Relaxed structures from a DFT study of Nb on Sc's site in ScAl7N8 (Cm)

They can include metastable forms and reference structures, such as a clean host or a free molecule. Learned potentials proposed many of the starting structures, and made any amorphous part.

A periodic cell (Al28N32NbSc3, charge +2), relaxed in DD-RSH-CAM:
64
Lattice="-5.0116 6.3218 5.4805 5.0116 6.3218 -5.4805 -5.0257 6.3218 -5.484" pbc="T T T"
Al 0.038 11.058 -8.177
N -0.629 9.502 -7.433
Al -2.513 9.49 -7.335
Al -2.452 12.643 -7.304
N -0.529 12.643 -7.302
Nb -5.016 6.324 -5.481
Al 0.021 6.322 -5.458
N 1.982 6.321 -5.465
Al -4.967 9.517 -5.488
N -3.032 9.484 -5.47
Sc -0.018 9.49 -5.489
N 2.061 9.47 -5.476
N -2.968 12.644 -5.485
Al -4.968 15.769 -5.488
N -3.032 15.803 -5.47
N -5.571 7.906 -4.551
N -5.57 17.381 -4.552
N -0.603 7.808 -4.51
Al -2.465 7.933 -4.512
Al 2.498 7.912 -4.54
N -5.6 10.949 -4.497
Al -2.47 11.092 -4.536
N -0.584 11.16 -4.476
Al -2.469 14.195 -4.535
N -5.6 14.338 -4.497
N -3.082 4.726 -2.725
Al 0.026 4.773 -2.741
N 1.943 4.757 -2.738
Al -4.973 7.907 -2.696
N -3.082 7.916 -2.725
Al 0.025 7.87 -2.741
N 1.943 7.886 -2.738
Al -4.988 11.032 -2.739
Al 0.049 11.039 -2.746
N -3.071 11.057 -2.719
N -3.071 14.229 -2.719
Al -4.989 14.254 -2.739
N -5.641 9.463 -1.953
N -0.619 6.322 -1.929
Al -7.524 9.474 -1.854
Al -7.449 12.643 -1.885
Al -2.437 3.155 -1.821
N -0.52 3.164 -1.826
Al -2.5 6.321 -1.837
Al -2.437 9.488 -1.821
N -0.52 9.479 -1.826
N -5.553 12.643 -1.822
Al -2.565 12.643 -1.836
N -0.586 12.643 -1.827
Al -4.973 6.322 0.042
N -3.018 6.321 0.019
Sc -0.011 6.321 0.007
Sc -5.03 9.474 -0.008
N -2.951 9.495 0.004
N -8.09 12.643 -0.003
Al -2.458 4.719 0.938
Al -2.458 7.923 0.938
Al -2.514 11.053 0.941
N -5.596 7.805 1.005
Al -7.476 11.032 0.969
N -5.614 11.157 0.97
Al -4.962 7.926 2.735
N -3.071 4.752 2.758
N -3.071 7.89 2.758

A periodic cell (Al28N32NbSc3, charge +1, net moment 1 μB), relaxed in DD-RSH-CAM with forces of up to 0.15 eV/Å left:
64
Lattice="-5.0116 6.3218 5.4805 5.0116 6.3218 -5.4805 -5.0257 6.3218 -5.484" pbc="T T T"
Al 0.037 11.04 -8.198
N -0.631 9.492 -7.427
Al -2.514 9.484 -7.331
Al -2.445 12.643 -7.31
N -0.526 12.643 -7.32
N -3.039 6.322 -5.465
Al 0.037 6.322 -5.456
N 2.024 6.322 -5.46
Al -4.965 9.517 -5.48
N -3.024 9.488 -5.47
Sc -0.021 9.488 -5.485
N 2.053 9.481 -5.48
N -2.959 12.643 -5.488
Al -4.965 15.77 -5.479
N -3.024 15.798 -5.47
Nb 4.936 6.322 -5.434
N -0.592 7.806 -4.508
Al -2.473 7.897 -4.526
Al 2.523 7.935 -4.532
N -5.577 7.988 -4.535
N -5.603 10.969 -4.501
Al -2.464 11.086 -4.535
N -0.583 11.158 -4.485
Al -2.465 14.2 -4.535
N -5.603 14.317 -4.501
N -5.578 17.298 -4.536
N -3.078 4.725 -2.723
Al 0.025 4.767 -2.743
N 1.942 4.755 -2.732
Al -4.974 7.924 -2.717
N -3.078 7.918 -2.723
Al 0.025 7.876 -2.743
N 1.942 7.888 -2.732
Al -4.995 11.041 -2.739
N -3.082 11.052 -2.724
Al 0.043 11.073 -2.735
Al -4.995 14.246 -2.739
N -3.083 14.234 -2.724
N -0.621 6.321 -1.936
N -5.642 9.473 -1.946
Al -2.533 12.643 -1.855
N -0.622 12.643 -1.89
Al -2.435 3.156 -1.824
N -0.517 3.164 -1.828
Al -2.505 6.321 -1.84
Al -7.525 9.481 -1.85
Al -2.434 9.487 -1.824
N -0.516 9.479 -1.828
Al -7.471 12.643 -1.829
N -5.548 12.643 -1.816
Al -4.98 6.321 0.034
N -3.029 6.321 0.015
Sc -0.002 6.322 -0.002
Sc -5.033 9.477 -0.004
N -2.959 9.483 0
Al -2.461 4.727 0.941
Al -2.461 7.915 0.941
Al -2.488 11.03 0.948
N -5.595 7.807 0.996
Al -7.485 11.069 0.954
N -5.604 11.159 0.973
Al -4.969 7.892 2.745
N -3.07 4.755 2.759
N -3.07 7.887 2.759

A periodic cell (Al28N32NbSc3, net moment 2 μB), relaxed in DD-RSH-CAM with forces of up to 0.23 eV/Å left:
64
Lattice="-5.0116 6.3218 5.4805 5.0116 6.3218 -5.4805 -5.0257 6.3218 -5.484" pbc="T T T"
Al 0.04 11.035 -8.205
N -0.63 9.483 -7.41
Al -2.512 9.482 -7.325
Al -2.438 12.643 -7.315
N -0.522 12.643 -7.311
N -3.017 6.321 -5.482
Al 0.042 6.321 -5.452
N 2.048 6.322 -5.464
Al -4.967 9.498 -5.454
N -3.024 9.485 -5.466
Sc -0.014 9.473 -5.482
N 2.054 9.486 -5.483
Sc -5.014 12.643 -5.486
N -2.948 12.643 -5.488
Al -4.967 15.788 -5.455
N -3.024 15.802 -5.466
N -0.587 7.804 -4.497
Al -2.489 7.864 -4.547
Al 2.555 7.946 -4.52
N -5.596 8.041 -4.472
N -5.601 10.982 -4.502
Al -2.46 11.079 -4.54
N -0.58 11.146 -4.504
Al -2.461 14.207 -4.54
N -5.602 14.304 -4.502
N -5.597 17.245 -4.473
N -3.071 4.724 -2.722
Al 0.019 4.764 -2.735
N 1.931 4.753 -2.721
Al -4.971 7.93 -2.723
N -3.071 7.918 -2.722
Al 0.02 7.879 -2.734
N 1.931 7.89 -2.721
Al -4.999 11.042 -2.737
N -3.087 11.044 -2.731
Al 0.048 11.08 -2.75
Al -5 14.245 -2.738
N -3.088 14.243 -2.731
N -0.634 12.643 -1.989
N -0.624 6.322 -1.927
N -5.641 9.482 -1.929
Al -2.521 12.644 -1.876
Al -2.431 3.158 -1.824
N -0.513 3.153 -1.823
Al -2.507 6.321 -1.845
Al -7.524 9.482 -1.844
Al -2.432 9.484 -1.825
N -0.514 9.491 -1.823
Al -7.479 12.643 -1.807
N -5.541 12.643 -1.817
Al -4.982 6.322 0.031
N -3.029 6.321 0.012
Sc -5.026 9.491 -0.002
N -2.958 9.478 -0.003
Nb -0.199 12.645 -0.007
Al -2.457 4.73 0.941
Al -2.458 7.913 0.941
Al -7.501 11.101 0.934
N -5.592 7.819 0.977
Al -2.458 11.019 0.961
N -5.599 11.16 0.983
Al -4.964 7.885 2.731
N -3.064 4.75 2.753
N -3.065 7.892 2.753

A periodic cell (Al28N32NbSc3, charge -1, net moment 3 μB), relaxed in DD-RSH-CAM:
64
Lattice="-5.0116 6.3218 5.4805 5.0116 6.3218 -5.4805 -5.0257 6.3218 -5.484" pbc="T T T"
Al -0.012 11.058 -8.164
N -0.654 9.491 -7.365
Al -2.537 9.496 -7.297
Al -2.459 12.657 -7.287
N -0.546 12.662 -7.266
Al -0.016 6.338 -5.45
N 1.943 6.333 -5.458
N -2.862 6.366 -5.467
N 2.055 9.492 -5.48
N -2.973 12.656 -5.462
N -3.006 15.799 -5.462
Al -4.987 15.923 -5.484
Al -5.009 9.476 -5.44
N -3.05 9.504 -5.444
Sc -0.01 9.505 -5.44
N -0.59 7.831 -4.484
Al -2.478 7.914 -4.521
Al 2.566 7.913 -4.538
N -5.61 7.995 -4.494
N -5.606 10.999 -4.511
Al -2.468 11.096 -4.513
Al -2.478 14.22 -4.526
N -5.613 14.365 -4.508
N -0.585 11.166 -4.448
N -5.698 17.283 -4.383
N -3.108 4.746 -2.723
Al 0.002 4.776 -2.717
N 1.9 4.769 -2.685
Al -5.013 7.925 -2.749
N -3.107 7.927 -2.717
Al 0.011 7.882 -2.73
N 1.926 7.892 -2.717
Al -5.011 11.056 -2.746
N -3.107 11.063 -2.715
Al -5.021 14.281 -2.743
N -3.12 14.27 -2.727
Al 0.033 11.11 -2.623
N -0.711 12.722 -1.993
N -0.65 6.329 -1.922
N -5.655 9.496 -1.944
Al -2.458 3.176 -1.823
N -0.546 3.185 -1.817
Al -2.533 6.34 -1.84
N -0.569 9.445 -1.842
Al -7.537 9.495 -1.849
Al -2.464 9.491 -1.817
Al -7.47 12.644 -1.823
N -5.549 12.662 -1.84
Al -2.564 12.674 -1.839
Nb 0.057 12.482 -0.091
N -3.037 6.341 0.023
Sc -0.017 6.363 0.007
Sc -5.058 9.498 -0.008
N -2.994 9.503 0.007
Al -4.995 6.331 0.066
Al -2.46 4.737 0.937
Al -2.467 7.951 0.948
Al -7.496 11.094 0.932
N -5.607 7.835 0.986
Al -2.519 11.066 0.975
N -5.604 11.161 0.999
N -3.055 4.76 2.733
Al -5.007 7.924 2.743
N -3.091 7.906 2.767

A periodic cell (Al28N32NbSc3, charge -2, net moment 4 μB), relaxed in DD-RSH-CAM:
64
Lattice="-5.0116 6.3218 5.4805 5.0116 6.3218 -5.4805 -5.0257 6.3218 -5.484" pbc="T T T"
Al -0.015 11.075 -8.201
N -0.647 9.503 -7.391
Al -2.526 9.496 -7.315
Al -2.457 12.659 -7.274
N -0.546 12.659 -7.247
Al -0.077 6.337 -5.451
N 1.892 6.337 -5.457
Al -4.989 9.371 -5.476
Sc -0.026 9.508 -5.458
N 2.034 9.483 -5.485
N -2.97 12.658 -5.451
Al -4.989 15.946 -5.476
N -2.733 6.337 -5.431
N -3.012 9.511 -5.448
N -3.012 15.806 -5.448
Al -2.467 7.913 -4.525
N -0.577 7.851 -4.466
Al 2.519 7.905 -4.523
N -5.594 10.952 -4.535
Al -2.464 11.097 -4.507
N -0.577 11.162 -4.457
Al -2.464 14.22 -4.507
N -5.594 14.365 -4.535
N -5.676 7.983 -4.424
N -5.676 17.334 -4.424
Al -5.037 11.037 -2.757
Al -5.037 14.28 -2.757
N -3.112 4.746 -2.717
Al 0.008 4.778 -2.713
N 1.91 4.78 -2.687
Al -5.027 7.92 -2.721
N -3.112 7.927 -2.717
Al 0.008 7.896 -2.713
N 1.91 7.894 -2.687
N -3.141 11.045 -2.726
N -3.141 14.272 -2.726
Al 0.032 11.111 -2.631
N -0.805 12.659 -2.047
N -0.65 6.337 -1.918
N -5.659 9.492 -1.91
N -5.559 12.658 -1.864
Al -2.468 3.174 -1.824
N -0.571 3.21 -1.83
Al -2.533 6.337 -1.843
Al -7.537 9.5 -1.835
Al -2.468 9.499 -1.824
N -0.571 9.463 -1.831
Al -7.512 12.659 -1.815
Al -2.619 12.658 -1.837
N -3.025 6.337 0.019
Sc -0.015 6.337 0.012
Sc -5.038 9.487 0.022
N -2.977 9.512 -0.005
Al -4.989 6.337 0.085
Al -2.446 4.715 0.926
Al -2.446 7.959 0.926
N -5.589 7.833 1.023
Al -7.479 11.082 0.955
N -5.588 11.145 1.015
Al -2.493 11.09 0.958
N -3.046 4.745 2.715
N -3.046 7.929 2.715
Al -4.98 7.885 2.85
Nb -4.873 6.336 5.295

A periodic cell (Al28N32NbSc3, charge -3, net moment 1 μB), relaxed in DD-RSH-CAM with forces of up to 0.22 eV/Å left:
64
Lattice="-5.0116 6.3218 5.4805 5.0116 6.3218 -5.4805 -5.0257 6.3218 -5.484" pbc="T T T"
Al 0.166 11.048 -8.158
N -0.608 9.497 -7.465
Al -2.484 9.537 -7.395
Al -2.422 12.643 -7.38
Al -2.483 15.749 -7.395
N -0.486 12.643 -7.282
N -2.905 9.617 -5.553
N -2.905 15.67 -5.553
Al -0.556 6.321 -5.456
Sc -0.09 9.432 -5.471
Al -4.828 9.493 -5.487
N -2.923 12.643 -5.502
Al -4.828 15.794 -5.486
Nb 4.603 6.321 -5.398
N 2.005 9.421 -5.434
Sc -4.99 12.643 -5.437
Al 2.354 7.655 -4.689
N -5.591 10.912 -4.551
N -5.591 14.374 -4.551
Al -2.726 7.912 -4.52
N -4.724 7.976 -4.493
Al -2.407 11.115 -4.538
N -0.533 11.164 -4.484
Al -2.407 14.171 -4.537
N -4.724 17.31 -4.493
N -0.775 7.898 -4.401
N 1.911 4.775 -2.775
N 1.911 7.868 -2.775
Al -4.979 11.038 -2.78
Al -4.98 14.249 -2.78
Al -0.01 4.749 -2.735
Al -4.845 7.917 -2.678
Al -0.01 7.894 -2.736
N -3.063 11.055 -2.739
Al 0.055 11.077 -2.719
N -3.063 14.232 -2.739
N -2.972 4.719 -2.525
N -2.972 7.924 -2.524
N -5.636 12.643 -2.051
N -5.619 9.468 -1.984
N -0.553 6.321 -1.872
Al -7.495 12.643 -1.911
N -0.596 12.643 -1.941
N -0.488 3.129 -1.787
Al -2.424 6.321 -1.751
N -0.488 9.514 -1.787
Al -2.401 3.108 -1.74
Al -2.401 9.535 -1.74
Al -2.584 12.643 -1.69
N -7.658 12.643 -0.086
N -3.699 12.643 -0.089
Al -4.922 6.321 0.05
Sc -5.102 9.533 0.009
N -3.007 9.544 0.046
N -2.977 6.322 0.088
Al -2.657 11.31 0.792
Al -2.454 4.657 0.935
Al -2.454 7.986 0.935
N -5.545 7.801 0.997
Al -7.738 11.053 0.96
N -5.787 11.066 1.079
N -3.071 4.712 2.729
N -3.071 7.931 2.729
Al -4.957 7.887 2.761

A periodic cell (Al28N32NbSc3, charge -4), relaxed in DD-RSH-CAM:
64
Lattice="-5.0116 6.3218 5.4805 5.0116 6.3218 -5.4805 -5.0257 6.3218 -5.484" pbc="T T T"
Al 0.151 11.05 -8.165
N -0.61 9.494 -7.463
Al -2.486 9.546 -7.395
Al -2.412 12.643 -7.417
Al -2.486 15.74 -7.395
N -0.48 12.643 -7.269
N -2.915 9.626 -5.556
N -2.915 15.661 -5.556
Sc -0.08 9.421 -5.473
Al -4.835 9.499 -5.493
Sc -4.971 12.643 -5.452
N -2.908 12.643 -5.508
Al -4.835 15.787 -5.493
Al -0.586 6.322 -5.433
Nb 4.597 6.321 -5.389
N 2.005 9.431 -5.432
Al 2.381 7.626 -4.708
N -5.583 10.926 -4.552
N -5.583 14.36 -4.552
Al -2.746 7.924 -4.518
N -4.735 7.997 -4.495
Al -2.401 11.118 -4.53
N -0.525 11.152 -4.498
Al -2.401 14.168 -4.53
N -4.734 17.289 -4.495
N -0.81 7.912 -4.393
N 1.893 4.769 -2.772
N 1.893 7.873 -2.772
Al -4.971 11.05 -2.772
Al -4.971 14.236 -2.772
Al -0.017 4.749 -2.74
Al -4.861 7.915 -2.685
Al -0.017 7.893 -2.74
N -3.058 11.062 -2.734
Al 0.072 11.076 -2.732
N -3.058 14.225 -2.734
N -2.988 4.715 -2.518
N -2.988 7.928 -2.518
N -5.622 9.471 -1.982
N -5.662 12.643 -2.049
N -0.503 12.643 -1.995
N -0.565 6.321 -1.875
Al -7.521 12.643 -1.916
N -0.486 3.132 -1.793
Al -2.437 6.321 -1.754
N -0.486 9.511 -1.793
Al -2.398 3.09 -1.736
Al -2.398 9.553 -1.736
Al -2.493 12.643 -1.592
N -7.669 12.643 -0.084
Sc -5.091 9.544 0.008
N -3.007 9.535 0.049
N -3.764 12.643 -0.049
Al -4.92 6.321 0.053
N -2.974 6.322 0.091
Al -2.631 11.339 0.772
Al -2.446 4.656 0.935
Al -2.446 7.987 0.935
N -5.537 7.812 0.983
Al -7.757 11.041 0.962
N -5.821 11.053 1.087
N -3.057 4.697 2.723
Al -4.94 7.888 2.749
N -3.057 7.946 2.724

A periodic cell (Al28N32NbSc3, charge -2), relaxed in DD-RSH-CAM with forces of up to 0.23 eV/Å left:
64
Lattice="-5.0116 6.3218 5.4805 5.0116 6.3218 -5.4805 -5.0257 6.3218 -5.484" pbc="T T T"
N -0.881 11.19 -9.681
Al 0.012 11.074 -8.102
Al -2.506 9.5 -7.291
N -0.612 9.491 -7.336
Al -2.425 12.635 -7.283
N -0.504 12.676 -7.187
Al -4.791 15.97 -5.573
Al -0.055 6.324 -5.478
N 1.871 6.344 -5.483
N -2.829 6.403 -5.525
N 2.086 9.487 -5.477
N -2.949 12.614 -5.454
Sc -5.017 12.719 -5.477
N -2.721 15.624 -5.547
Al -4.982 9.471 -5.445
N -3.017 9.507 -5.438
Sc 0.026 9.495 -5.403
Nb -4.847 18.555 -5.361
Al 2.615 7.868 -4.579
N -0.581 7.812 -4.5
Al -2.457 7.915 -4.533
N -5.571 7.977 -4.55
N -5.56 11.016 -4.525
Al -2.42 11.08 -4.5
Al -2.379 14.13 -4.508
N -5.543 14.459 -4.523
N -0.537 11.154 -4.401
Al 0.045 7.842 -2.762
Al -4.97 7.887 -2.797
N 1.971 7.851 -2.761
Al -4.945 11.052 -2.763
N -3.089 4.733 -2.709
Al -0.02 4.753 -2.72
N -3.075 7.907 -2.727
N -3.044 11.065 -2.706
N -3.064 14.243 -2.722
Al -4.969 14.299 -2.747
N 1.86 4.755 -2.648
Al 0.068 11.079 -2.515
N -5.566 9.478 -2.012
N -0.622 6.315 -1.921
Al -7.434 9.441 -1.917
N -0.546 9.368 -1.887
Al -7.417 12.653 -1.863
N -5.519 12.659 -1.886
Al -2.428 3.164 -1.821
N -0.527 3.17 -1.808
Al -2.498 6.329 -1.847
Al -2.439 9.471 -1.803
Al -2.489 12.66 -1.794
N -0.615 12.697 -1.823
N -2.96 6.353 0.036
Sc -5.157 9.442 -0.011
N -3.035 9.517 0.004
Al -4.918 6.315 0.125
Al -7.587 11.019 0.841
Al -2.415 4.731 0.939
Al -2.425 8.009 0.943
N -5.618 11.141 0.984
Al -2.644 11.101 0.983
N -5.524 7.77 1.08
N -3.008 4.742 2.74
Al -4.954 7.882 2.829
N -3.035 7.916 2.763

A periodic cell (Al28N32NbSc3, charge -2, net moment 2 μB), relaxed in DD-RSH-CAM:
64
Lattice="-5.0116 6.3218 5.4805 5.0116 6.3218 -5.4805 -5.0257 6.3218 -5.484" pbc="T T T"
Al -0.02 11.08 -8.2
N -0.643 9.503 -7.391
Al -2.523 9.501 -7.317
Al -2.461 12.659 -7.27
N -0.549 12.659 -7.234
N -2.738 6.33 -5.458
Al -0.074 6.334 -5.456
N 1.888 6.338 -5.458
Al -4.991 9.358 -5.476
Sc -0.029 9.504 -5.458
N 2.033 9.483 -5.479
Al -4.982 15.988 -5.487
N -3.012 9.512 -5.45
N -2.973 12.656 -5.448
N -3 15.797 -5.444
N -0.582 7.843 -4.47
Al -2.473 7.908 -4.535
Al 2.51 7.901 -4.518
N -5.596 10.946 -4.533
Al -2.467 11.095 -4.51
N -0.58 11.158 -4.454
Al -2.461 14.215 -4.505
N -5.585 14.38 -4.541
N -5.686 7.964 -4.416
N -5.69 17.356 -4.413
Al -5.029 11.036 -2.759
Al -5.025 14.285 -2.764
N -3.115 4.745 -2.721
Al 0.004 4.777 -2.712
N 1.903 4.782 -2.684
Al -5.033 7.914 -2.715
N -3.12 7.919 -2.724
Al 0.001 7.889 -2.715
N 1.903 7.896 -2.684
N -3.134 11.045 -2.727
N -3.128 14.267 -2.722
Al 0.025 11.086 -2.636
N -0.777 12.646 -2.026
N -0.655 6.333 -1.918
N -5.66 9.494 -1.913
N -5.551 12.661 -1.873
Al -2.468 3.175 -1.822
N -0.572 3.209 -1.829
Al -2.536 6.333 -1.844
N -0.584 9.449 -1.839
Al -7.54 9.502 -1.829
Al -2.475 9.492 -1.826
Al -7.487 12.672 -1.832
Al -2.606 12.654 -1.832
N -3.021 6.339 0.021
Sc -0.019 6.34 0.013
Sc -5.046 9.485 0.024
N -2.984 9.516 -0.006
Al -4.985 6.335 0.092
Al -2.447 4.717 0.93
Al -2.437 7.968 0.922
Al -7.485 11.08 0.946
N -5.585 7.827 1.033
N -5.592 11.147 1.013
Al -2.498 11.096 0.961
N -3.054 4.757 2.726
N -3.038 7.935 2.711
Al -4.971 7.884 2.852
Nb -4.863 6.369 5.295

A periodic cell (Al28N32NbSc3, charge -1, net moment 1 μB), relaxed in DD-RSH-CAM with forces of up to 0.15 eV/Å left:
64
Lattice="-5.0116 6.3218 5.4805 5.0116 6.3218 -5.4805 -5.0257 6.3218 -5.484" pbc="T T T"
Al -0.014 11.062 -8.169
N -0.652 9.495 -7.365
Al -2.535 9.497 -7.298
Al -2.459 12.655 -7.289
N -0.545 12.661 -7.258
Al -0.014 6.339 -5.453
N 1.942 6.334 -5.462
N -2.863 6.361 -5.479
N 2.056 9.492 -5.48
N -2.973 12.657 -5.465
N -3 15.799 -5.457
Al -4.984 15.937 -5.493
Al -5.01 9.476 -5.438
N -3.05 9.5 -5.443
Sc -0.009 9.502 -5.441
N -0.593 7.829 -4.487
Al -2.479 7.909 -4.523
Al 2.556 7.911 -4.534
N -5.62 8 -4.481
N -5.606 10.997 -4.509
Al -2.471 11.098 -4.517
Al -2.48 14.218 -4.525
N -5.614 14.368 -4.508
N -0.587 11.162 -4.45
N -5.696 17.3 -4.389
N -3.109 4.743 -2.722
Al 0.003 4.774 -2.717
N 1.9 4.767 -2.687
Al -5.016 7.924 -2.74
N -3.112 7.924 -2.72
Al 0.007 7.88 -2.733
N 1.922 7.894 -2.712
Al -5.008 11.054 -2.744
N -3.104 11.061 -2.717
Al -5.02 14.284 -2.745
N -3.117 14.266 -2.724
Al 0.036 11.09 -2.631
N -0.695 12.704 -1.982
N -0.649 6.327 -1.923
N -5.657 9.497 -1.941
Al -2.454 3.172 -1.824
N -0.542 3.181 -1.817
Al -2.531 6.339 -1.844
N -0.579 9.438 -1.848
Al -7.539 9.497 -1.843
Al -2.469 9.487 -1.816
Al -7.46 12.647 -1.83
N -5.545 12.662 -1.845
Al -2.559 12.67 -1.839
Nb 0.049 12.527 -0.081
N -3.033 6.342 0.02
Sc -0.017 6.365 0.006
Sc -5.065 9.495 -0.004
N -3.002 9.507 0.007
Al -4.992 6.331 0.072
Al -2.46 4.738 0.936
Al -2.468 7.957 0.946
Al -7.495 11.094 0.932
N -5.609 7.831 0.991
Al -2.515 11.07 0.973
N -5.601 11.163 0.998
N -3.052 4.762 2.734
Al -5.005 7.918 2.744
N -3.09 7.908 2.767
